Simulation summary

When the Si(III)–NH–Si(IV) migration path of O at the Si(001)–SiO2 boundary (structure A, bridging O replaced by NH, across site 2, Si–O–Si = 124°, +2.5% strain) is calculated with PET-MAD (a learned potential), the formation energy relative to the atom in crystalline Si is 3.24 eV and the migration barrier is 1.21 eV. When the Ar jump along Si(0)–Si(III)–O at the thick SiO2/Si(001) interface (structure F, entry 7, with a Si–Si distance of 2.35 Å and a Si–O–Si angle of 131°) is calculated with HSE06, the formation energy relative to the atom in crystalline Si is -5.88 eV, the energy change in the hop is -0.576 eV and the migration barrier is 0.0473 eV. When the silicon migration pathway O–Si(IV)–O at the interface between (001) silicon and SiO2 (model A, around site 22, 148° and 130° Si–O–Si angles) is calculated with PET-MAD (a learned potential), the formation energy relative to the atom in crystalline Si is 3.72 eV and the energy change in the hop is 0.288 eV. We ran PET-MAD (a learned potential) on a single Na hop via Si⁰-Si²⁺-O (Si(001)/SiO2 interface, model A, entry #15, r(Si-Si) = 2.34 Å, θ(Si-O-Si) = 138°) and found that its formation energy relative to the atom in crystalline Si is 1.36 eV and its migration barrier is 0.0640 eV. We ran HSE06 on boron diffusion via the Si²⁺–O–Si⁴⁺ bridge (across site 21, ∠Si–O–Si = 150°) in Si(001)/SiO2 interface model B strained by -1.2% and found that its formation energy relative to the atom in crystalline Si is 3.31 eV, its energy change in the hop is 0.226 eV and its migration barrier is 0.646 eV. We ran HSE06 on N diffusing along the O-Si(IV)-O linkage in vitreous SiO2 (model A, around site 79, Si-O-Si bridging angles 137° and 138°) and found that its formation energy relative to the atom in crystalline Si is 2.91 eV, its energy change in the hop is -0.0906 eV and its migration barrier is 2.37 eV. When a single rubidium atom migrating along the O–Si⁴⁺–O linkage around site 4 (Si–O–Si angles 124° and 127°) at the model A Si(111)–SiO2 interface subjected to -2.4% strain is calculated with PET-MAD (a learned potential), the formation energy relative to the atom in crystalline Si is -4.68 eV and the energy change in the hop is -1.83 eV. We ran PET-MAD (a learned potential) on a single germanium atom migrating along the O–Si⁴⁺–O linkage around site 22 (Si–O–Si angles 142° and 128°) at the model A Si(110)–SiO2 interface subjected to -0.1% strain and found that its formation energy relative to the atom in crystalline Si is 3.62 eV and its migration barrier is 2.30 eV. When the C diffusion jump across site 7 along the 134° Si3+–O–Si4+ linkage in model A of the (110) Si/SiO2 interface at a strain of -0.1% is calculated with PET-MAD (a learned potential), the formation energy relative to the atom in crystalline Si is 4.33 eV and the migration barrier is 1.82 eV. We ran HSE06 on P migration along the Si⁰-Si²⁺-O path at the Si(110)/SiO2 interface (model E, entry 30, Si-Si bond length 2.35 Å, Si-O-Si bond angle 138°) and found that its formation energy relative to the atom in crystalline Si is 4.82 eV, its energy change in the hop is -2.39 eV and its migration barrier is 0 eV. We ran PET-MAD (a learned potential) on the lead atom moving along the Si⁰–Si³⁺–O pathway in model A of the interface between (001) silicon and SiO2 (entry 1, with Si–Si distance 2.39 Å and Si–O–Si angle 118°) and found that its formation energy relative to the atom in crystalline Si is 3.32 eV and its energy change in the hop is -0.583 eV. We ran PET-MAD (a learned potential) on Pb hopping along Si⁰-Sn(for Si³⁺)-O at a Si(001)/SiO2 interface, model A (entry 1: Si-Si 2.39 Å, Si-O-Si 118°) at +5.0% strain and found that its formation energy relative to the atom in crystalline Si is 1.87 eV and its energy change in the hop is -2.65 eV.